r2SCAN meta-GGA run on tetragonal MoSi2 [I4/mmm], vacancy-mediated migration of Ta, on Mo's site, paired with a vacancy of Mo (remark: not checked against measurements; a structure wasn't relaxed in its final electronic state; an upper bound; activation energies built on it missed their lab check) finished: in-plane migration barrier, (001) plane = 6.41 eV, upper bound on the barrier to 3D long-range migration, Em = 9.29 eV, E_saddle,max (solute hops) − E_min (solute–vacancy pair) = 5.95 eV
BEEF-vdW on rescaled rev-vdW-DF2 geometries run on single P-for-Si substitution in the terminating Si plane of NbSi2(10-12) (remark: the same calculation in rev-vdW-DF2 missed its lab check on pure metals) finished: substitution energy E_sub with PH3 gas minus 3/2 H2 as the P reservoir and solid Si as the Si reservoir = -1.09 eV, segregation energy ΔE_seg referenced to a like site 4.1 Å beneath the surface (negative values favour this site) = -0.76 eV
HSE06 on r2SCAN geometries run on amorphous Ga-Zn oxide (Ga:Zn = 5:1), Ga atom (neighbours O at 1.81, 1.90 and 1.94 Å; nearest metal Ga at 3.06 Å; 1.97 Å from the defect) with the most spin in its sphere at an O vacancy (charge +1; the missing O was bonded to 3 Ga; nearest metals Ga at 1.6 Å, Ga at 2.0 Å, Ga at 2.1 Å, Zn at 3.1 Å and Ga at 3.1 Å) (remark: a learned potential made the glass; this form is never the stable one in HSE06) finished: spin-up minus spin-down s-electron count in the atomic PAW sphere = 0.170 electrons, np↑ − np↓ within the atomic PAW sphere = 0.124 electrons, d-projected spin population within the atomic PAW sphere = 0.002 electrons
ωB97X-D3(BJ) run on transition state (TS) of MoOCl4(g) + cyclo[OSiH2OSiH2](g) → MoO(OSiH2OSiH2Cl)Cl3(g), singlet path; second reactant: a molecular model of a siloxane ring of two Si; surface modeled: silica finished: imaginary frequency ν‡ (absolute value) = 154 cm⁻¹, net Hirshfeld charge on the first reactant moiety = 0.05 e
HSE06 hybrid DFT run on a Ga dangling bond (backed by three N) near the interface of SiO2 on the polar faces of GaN, 0.7 Å into the GaN from interface 1, the Ga face, (0001), of GaN against SiO2 (remark: one site in one model; one charge is only metastable; this method failed its lab check on Si and SiC) finished: 0/-1 CTL relative to the GaN VBM = 3.76 eV
RPBE on rescaled r2SCAN geometries run on Al [Fm-3m], Mo-H pair (Mo on Al's site and interstitial H), 108-site supercell, 3.40 Å apart, sharing 2 host neighbours, H beside 4 Al (remark: not checked against measurements; takes r2SCAN's k-mesh correction, which is too large for this functional) finished: binding energy Eb (positive values indicate an attractive interaction) = 0.057 eV
rev-vdW-DF2 run on bare Si(001) slab with the (2×1) reconstruction, band of the rock of NH2 bonded to Si (one mode per cell) at the reacting site after the step NH3(g) → NH2* + H* (at the two atoms of one dimer (bare Si and bare Si)), 2.4 nm² cell (remark: the product may have lower forms) finished: harmonic vibrational wavenumber ν̃ = 801 cm⁻¹
ωB97M(2) with measured sublimation enthalpies run on reaction MoCp(CO)2(NO)(g) + 2 O2(g) → Mo(s) + 7 CO(g) + 5/2 H2(g) + 1/2 N2(g) (remark: the same calculation in ωB97M-V missed its lab check) finished: enthalpy of reaction at 298 K = -5.22 eV
transition-state theory on optB88-vdW//r2SCAN+rVV10 run on a-SiO2 (4.1 OH/nm²), reaction [C4H12NSi]* + Ru(chd)(CO)3 → [C4H12NSi]Ru(chd)(CO)2* + CO (Ru(chd)(CO)3 = tricarbonyl(1,3-cyclohexadiene)ruthenium) at a full inhibitor layer of bis(dimethylamino)dimethylsilane (bound by SiMe2(NMe2)2 + H* → SiC4H12N* + C2H7N; 2.1 per nm²), 1.45 nm² cell, gas at 10 Pa (remark: not checked against measurements; an unconfirmed saddle; one patch of a glass that a learned potential made; the separated products may be too high; the slab has a lower form; with estimated vibrations) finished: log10(r_net / s⁻¹) per site at 150 °C, competing reactions neglected = -13.1, log10(r_net / s⁻¹) per site at 250 °C, competing reactions neglected = -10.7, log10(r_net / s⁻¹) per site at 350 °C, competing reactions neglected = -9.0
HSE06 hybrid DFT run on GaN, Ga_{i} center, charge +2, spin 1/2, about C3v symmetry finished: total gallium spin population = 0.46 electrons, total nitrogen spin population = 0.54 electrons
r2SCAN on HSE06 geometries run on 4H-SiC, Cl_{C}-Va_{Si} complex, 4H polytype, charge +1, spin 1, on the hexagonal site of Si and the quasi-cubic site of C, about Cs symmetry, nucleus: Si with 4 C at 1.82 to 1.91 Å, 4.52 Å from the atom with the most spin (remark: the isotropic part lacks core polarization) finished: Fermi-contact hyperfine coupling a for silicon-29 = 9.69 MHz, anisotropic ²⁹Si hyperfine constant b (A∥ = a + 2b) = -0.79 MHz
HSE06 hybrid DFT run on ZrO2:Mn (Pca2₁, 6.25% cation-site substitution, 3.12% of O sites vacant for charge balance), stress-free, one quasi-random Zr30Mn2O62 cell (remark: not checked against measurements) finished: computed Eg (counting any defect levels) = 3.67 eV
RPBE ΔSCF on r2SCAN+rVV10 geometries run on bare Ru(0001), Si atom (in SiH; bonded to H, and to 3 Ru of the surface) of reacted SiH2 (split into SiH (on Ru) and H (on Ru)), coverage 0.99 per nm² (remark: not checked against measurements; other products may be lower) finished: Si 2p3/2 CLS relative to Si coordinated to 2 H in an isolated SiH2 molecule, with the pre-adsorption surface work function added = -4.59 eV
RPBE//r2SCAN+rVV10 run on initially clean InP(110) after adsorption of 20.4 F atoms per nm², reaction 1/2 F2(g) → F(surface), 1.47 nm² cell (remark: r2SCAN+rVV10 missed its lab check on metals; a rebuilt layer, which a real surface needn't reach) finished: average ΔE of reaction over the coverage range from zero to the present coverage = -3.01 eV, mean differential reaction energy over the coverage step from 16.3 per nm² to this coverage = -2.91 eV
r2SCAN+rVV10 run on amorphous HfO2 with 6.7 OH per nm², surface O atom (bonded to H and Hf, and to Hf of the adsorbate; 0.9 Å below the adsorbate-free surface's top heavy atom) beside the adsorbed product of the step O-HfCl3* + H2O → O-HfCl2(OH)* + HCl (earlier: HfCl4 binds at O-H and loses Cl as HCl), coverage 0.84 per nm² (remark: one small patch, and a learned potential made the glass; the product may have lower forms) finished: d(O–H) = 0.96 Å, d(O–Hf) = 2.18 Å, d(O–Hf_ads) = 2.08 Å
DFT (PBEsol) run on clean Si0.75Ge0.25(001)-2×1, band of the Si-Si stretch of SiH2 bonded to Si (one mode per cell) at the reacting site after the step Si2H6(g) → Si2H5* + H* (at the two atoms of one dimer (bare Si and bare Si)), 2.4 nm² cell (remark: the product may have lower forms) finished: mean internuclear distance r of the bonds taking part in the stretch = 2.347 Å
vdW-DF2 run on adsorbed CHF3 on the NH-terminated TiN(111) surface, with NH groups occupying all of the next N positions, coverage 1.08 per nm², intact (remark: not checked against measurements; an idealized termination) finished: adsorption energy (negative if bound) = -0.25 eV
DFT-LDA run on Lu-doped wurtzite GaN with Lu on 16.7% of cation sites, (0001) film at -2% biaxial strain, one quasi-random Ga40Lu8N48 cell, single domain (remark: not checked against measurements) finished: e33 = 0.81 C/m², e31 = -0.61 C/m², e15 = -0.43 C/m², effective piezoelectric stress coefficient e31,f of a clamped film = -0.92 C/m²
HSE06 hybrid DFT run on magnesium- and titanium-codoped wurtzite Al0.67Sc0.33N, with 8.33% and 8.33% of cation sites occupied, respectively, stress-free, one quasi-random Al24Sc16Ti4Mg4N48 cell, single domain (remark: not checked against measurements; functionals disagree widely) finished: e33 = 3.22 C/m²
r2SCAN+rVV10 run on polar o-phase (Pca21) Hf0.5Zr0.5O2 (001) film with 6 layers of metal ions and vacuum on both sides, polar axis c, Hf and Zr in alternate planes, 1×2 cell, with 2 × (OH⁻ added on the positive face and H⁺ added on the negative face) per 53 Å² cell (remark: not checked against measurements) finished: average bond length of 2-fold coordinated O at the negative polar surface = 2.01 Å, mean net atomic charge from Bader analysis for oxygen bonded to 2 cations on the face at the negative end of the polarisation = -1.26 e, average bond length of 3-fold coordinated O at the negative polar surface = 2.15 Å, mean net atomic charge from Bader analysis for oxygen bonded to 3 cations on the face at the negative end of the polarisation = -1.32 e, average bond length of 4-fold coordinated O at the negative polar surface = 2.23 Å, mean net atomic charge from Bader analysis for oxygen bonded to 4 cations on the face at the negative end of the polarisation = -1.36 e
ωB97M-V//ωB97X-D3(BJ) run on unimolecular decomposition of isolated MnI⁺ to Mn and I⁺ (remark: not checked against measurements; includes a large, rough spin-orbit shift) finished: ΔE_diss(0 K) = 4.79 eV
ωB97M-V//ωB97X-D3(BJ) run on gas-phase dissociation B(OMe)2⁻ → B(OMe) + OCH3⁻ (remark: not checked against measurements) finished: ΔE_diss(0 K) = 2.52 eV
transition-state theory on optB88-vdW//r2SCAN+rVV10 run on a-Al2O3 (7.2 OH/nm²), reaction O-H* + Mo(PhEt)2 → O-Mo(PhEt)(PhEt·H)* (Mo(PhEt)2 = bis(ethylbenzene)molybdenum) at a full inhibitor layer of (dimethylamino)trimethylsilane (bound by SiMe3(NMe2) + H* → SiC3H9* + C2H7N; 2.7 per nm²), less one molecule per cell,, 1.11 nm² cell, gas at 10 Pa (remark: not checked against measurements; one patch of a glass that a learned potential made; the slab has a lower form; with estimated vibrations) finished: log10(k_rev/s⁻¹) at 250 °C = 9.5
r2SCAN+rVV10 run on a free-standing (100) film of 5 cation layers cut from α-PbO2-type (Pbcn) GeO2, indexed on a 4.3 × 5.3 × 4.8 Å cell, bare (remark: not checked against measurements) finished: mean cation q_Bader (cation layer 1 from the surface, two-face average) = 2.46 e, mean cation q_Bader (cation layer 2 from the surface, two-face average) = 2.58 e, mean cation q_Bader (cation layer 3 from the surface, two-face average) = 2.58 e
LAK ΔSCF on r2SCAN geometries run on TiN(001)/a-HfO2/TiN(001) (+5.2 O/nm²), Hf atom (bonded to 6 O at 1.96 to 2.20 Å and 1 N at 2.57 Å; 2.1 Å from the defect's centre; 2.5 Å into the amorphous HfO2 from the electrode's outer plane) at an O vacancy (2.1 Å into the amorphous HfO2 from the electrode's outer plane) in a stack (remark: atoms' shifts narrowly missed their lab check; one small model of the interface; the stack has a lower, rebuilt form; includes a wider rearrangement of the stack; atoms move off their sites; the oxide's binding energies are probably too high) finished: Fermi-referenced Hf 4f binding energy of the solid minus the vacuum-referenced value for HfF4 gas = -8.73 eV
HSE06 hybrid DFT run on In-doped wurtzite AlN with In on 16.7% of cation sites, stress-free, one quasi-random Al40In8N48 cell (remark: this method missed its lab check) finished: computed Eg (counting any defect levels) = 4.22 eV
r2SCAN meta-GGA run on amorphous multicomponent oxide with In, Ga and Zn cations in a mole ratio of 2:1:1, O atom (bonded to 1 In and 2 Ga; 3.93 Å from the defect) at an O vacancy holding one H (charge +1; as H on metal; the missing O was bonded to 3 In and 1 Zn; nearest metals In at 1.9 Å, In at 2.2 Å, In at 2.3 Å, Ga at 3.5 Å and Zn at 3.5 Å) (remark: such values missed their lab check; a learned potential made the glass; includes a lasting rearrangement of the glass) finished: C_Q(¹⁷O) = 5.69 MHz, quadrupole asymmetry parameter η = 0.25
DFT (PBEsol) run on monoclinic Ga2O3, Sn_{Ga}-Va_{Ga} complex, in the lowest form on its migration path (remark: depends on the cell's size; not checked against measurements) finished: lowest of the three principal elastic dipole components, charge -2, Fermi level pinned to the VBM (positive = lattice dilation) = -0.7 eV, middle principal elastic dipole moment at charge -2, Fermi level at VBM (sign convention: positive expands the crystal) = 7.8 eV, largest elastic dipole eigenvalue at charge -2, Fermi energy at the valence-band maximum (positive if the lattice expands) = 16.7 eV
transition-state theory on r2SCAN+rVV10 run on Ta2O5 with an amorphous structure, one He atom, at one cell's bottleneck, in a ring of 7 Ta and 7 O atoms, centred 1.73 Å from the nearest atom of the undisturbed glass, closest contact He to O 2.09 Å (remark: not checked against measurements; a learned potential made the glass; uncertain by an order of magnitude or more; a real film may be far more permeable) finished: log10 of that cell's dilute-gas permeability in mol/(m s Pa) at 25 °C = -27.7, log10 of that cell's dilute-gas permeability in mol/(m s Pa) at 200 °C = -22.4, log10 of that cell's dilute-gas permeability in mol/(m s Pa) at 400 °C = -19.7
RPBE + transition-state theory with r2SCAN vibrations run on adatom of aluminum on the C15 Al2Ca(311) surface that ends in a plane of calcium, ideal cut, lowest-energy termination (remark: the same calculation in r2SCAN missed its lab check on pure metals' adatoms; a lower path may exist; this ideal face wouldn't be stable in equilibrium) finished: log₁₀(D⊥ / cm² s⁻¹) of the defect at 300 °C, perpendicular to [0-11] = -11.7
LC-ωPBE-D3(BJ)/SMD//B3LYP-D4 run on transformation of HF plus Si(OH)2(SiH3)2 into SiF(OH)2(SiH3) plus SiH4 under aqueous conditions, undissociated molecules at 1 mol/L in pure water, no explicit solvent (remark: checked against only a few measurements; the continuum hydrates HF too weakly) finished: free energy of reaction ΔGr (T = 25 °C) = -147.7 kJ/mol
r2SCAN+SOC run on tetragonal Ta2OsB2 [P4/mnc], r2SCAN structure finished: ballistic conductance per unit area across the (001) plane = 0.391 ×10¹⁵ S/m², ballistic conductance per unit area across the (100) plane = 0.304 ×10¹⁵ S/m², ballistic conductance per unit area across the (110) plane = 0.304 ×10¹⁵ S/m², ballistic conductance per unit area across the (101) plane = 0.353 ×10¹⁵ S/m², ballistic conductance per unit area across the (111) plane = 0.338 ×10¹⁵ S/m²